Simulation summary

Sc₃As₂Te in P6₃/mmc, neutral tellurium-on-scandium antisite defect (next to 3 As and 3 Te), 48-atom cell, from the pure elements by LDA (remark: doubtful: it includes the strain energy of another functional's geometry) -> formation energy 4.56 eV
GeSiO4 in Pmmm, neutral Si vacancy (site 2 of 2), 48-atom cell, from the pure elements by HSE06 (remark: doubtful: it includes the strain energy of another functional's geometry) -> formation energy 16.50 eV
Mg7Sb in P-6m2, neutral Mg vacancy (site 3 of 3), 48-atom cell, Mg-rich by LDA (remark: doubtful: it includes the strain energy of another functional's geometry) -> formation energy 0.65 eV
Au₈Ag₃In₂ in Cmmm, neutral silver-on-indium antisite defect, 26-atom cell, from the pure elements by r2SCAN+D4+SOC (remark: doubtful: it includes the strain energy of another functional's geometry) -> formation energy 0.79 eV
HfSb₂ in P4/nmm, neutral antimony vacancy (5-fold site), 24-atom cell, Sb-rich by PBEsol -> formation energy 2.77 eV
Pt₇Ag in Fm3̄m, neutral silver vacancy, 32-atom cell, Pt-rich by HSE06 (remark: doubtful: it includes the strain energy of another functional's geometry) -> formation energy 0.39 eV
YSc4InN6 in P-3m1, neutral N vacancy (next to 6 Sc), 36-atom cell, from the pure elements by PBEsol -> formation energy 3.24 eV
Ge7C in Imm2, neutral Cu interstitial, 32-atom cell, C-rich by r2SCAN -> formation energy 1.10 eV
Ti₄GeSi in P4/mcc, neutral titanium vacancy, 24-atom cell, from the pure elements by PBEsol -> formation energy 3.86 eV
Mo₄S₂Se₅Te in Pm, neutral selenium-on-sulfur antisite defect (site 2 of 2), 24-atom cell, from the pure elements by LDA -> formation energy 0.60 eV
Pd₆CuGa in P4/mmm, neutral carbon interstitial, 32-atom cell, from the pure elements by MS-PBEl (remark: doubtful: it includes the strain energy of another functional's geometry) -> formation energy 1.86 eV
Sc₅Ga₂Te in Fmmm, neutral scandium vacancy (12-fold site), 32-atom cell, from the pure elements by PBEsol -> formation energy 1.69 eV